- SrMgZn(11-20) in #187, film 12.0 angstroms in thickness: DFT (LDA) (remark: doubtful: it includes the strain energy of another functional's geometry) surface energy σ 0.70 J/m^2
- CsRbTe3(110) in #36, film 20.5 angstroms in thickness: DFT (r2SCAN) surface energy σ 0.16 J/m^2
- RbO2F2(100) in #12, film 10.0 angstroms in thickness: DFT (LDA) (remark: doubtful: it includes the strain energy of another functional's geometry) surface energy σ 0.07 J/m^2
- Hf6ZrTi2 in P6/mmm, (10-10) surface, 16.8 Å film: DFT (r2SCAN) surface energy σ 2.20 J/m^2
- PtAuCuIn in I-4m2, (100) surface, 8.0 Å film: DFT-PBEsol surface energy σ 1.41 J/m^2
- Mg3MnO4 in I4/mmm, (100) surface, 4.3 Å film: BEEF-vdW (remark: not the ground state; doubtful: it includes the strain energy of another functional's geometry) surface energy σ 0.77 J/m^2
- ordered InAs0.5Sb0.5(100) in #12, film 13.5 angstroms in thickness: hybrid DFT (HSE06) (remark: doubtful: it includes the strain energy of another functional's geometry) surface energy σ 0.57 J/m^2
- AlB2-type VB2(10-11), film 3.9 angstroms in thickness: r²SCAN+D3(BJ)-ATM surface energy σ 2.79 J/m^2
- SrAu2SnSe4(010) in #23, film 15.8 angstroms in thickness: SOGGA (remark: doubtful: it includes the strain energy of another functional's geometry) surface energy σ 0.37 J/m^2
- AgCuAl2Se4(100) in #121, film 11.2 angstroms in thickness: PET-OMat-S (machine-learned potential) surface energy σ 0.78 J/m^2
- Co7Pt6(10-11) in #166, film 12.1 angstroms in thickness: MEAM (force field) surface energy σ 0.42 J/m^2
- Au8Ga3Sn2 in C2/m, (100) surface, 13.4 Å film: DFT (r2SCAN) surface energy σ 0.73 J/m^2